{"formula": "tetragonal CoKAs", "sg": "P4/nmm", "xc": "r2SCAN+rVV10", "net magnetization [μB/atom]": 0.00}
{"formula": "monoclinic ordered Na0.5Li0.5FeS2", "sg": "P2_1", "xc": "DFT (r2SCAN)", "net magnetization [μB/atom]": 0.00}